Calculated properties

* monoclinic HfO2, defect pair of a Sr atom occupying a Hf lattice site and a Zr atom occupying a Hf lattice site, charge -1, spin 1/2, about C1 symmetry, nucleus: Sr with 7 O at 2.28 to 2.48 Å, part of the defect, 2.37 Å from the atom with the most spin: r2SCAN on HSE06 geometries (remark: the isotropic part lacks core polarization) isotropic ⁸⁷Sr hyperfine coupling constant -22.1 MHz, b(⁸⁷Sr) (hyperfine convention A∥ = a + 2b) -5.88 MHz
* amorphous Ga-Zn-O with Ga:Zn = 1:5, Zn atom (with a share of the trapped electrons; neighbours O at 1.95, 1.97 and 2.06 Å; nearest metal Zn at 2.52 Å; 4.14 Å from the defect) at interstitial H (charge -1; as a hydroxyl; nearest metals Zn at 2.3 Å, Zn at 2.4 Å, Zn at 2.6 Å, Ga at 2.6 Å and Zn at 2.6 Å): r2SCAN (remark: a learned potential made the glass; metals trap two of the electrons, and in HSE06 such forms are almost never as stable as charge +1; includes a lasting rearrangement of the glass) change in atomic-sphere s occupancy Δns (same atom, with the defect minus without) 0.06
* SiO2(101) (α-cristobalite, 4.9 single silanols/nm²), band of the Si-O stretch of OH bonded to Hf and Si (mixed with the torsion of OH bonded to Si; 2 modes per cell) at the reacting site before the step Hf-O-H* + InMe3 → Hf-O-InMe2* + CH4 (earlier: HfCl4 binds at O-H and loses Cl as HCl, then H2O replaces the grafted group's Cl with OH, releasing HCl (three times)), 1.6 nm² cell: PBEsol (remark: not checked against measurements; rough, from few k-points) infrared intensity per cell, sum of the two in-plane polarizations 320 km/mol
* amorphous Ga-Zn-O with Ga:Zn = 1:1, O atom (of a hydroxyl; neighbours Ga at 1.88 Å (which has 4 O), Ga at 1.90 Å (4 O); H at 1.003 Å; 1.0 Å from the defect) at interstitial H (charge +1; as a hydroxyl; nearest metals Ga at 2.4 Å, Ga at 2.5 Å, Zn at 2.8 Å, Zn at 2.8 Å and Ga at 3.0 Å), 1 eV broadening, energy scale calibrated to ZnO's measured peak: LAK with a full core hole on r2SCAN geometries (remark: such values missed their lab check; a learned potential made the glass) rising-edge energy at 0.25 Mb in the O K-edge absorption spectrum 534.42 eV, center of gravity of the O K-edge absorption from 528 to 548 eV 539.75 eV, photon energy at the only peak of the oxygen K-edge X-ray absorption spectrum 537.9 eV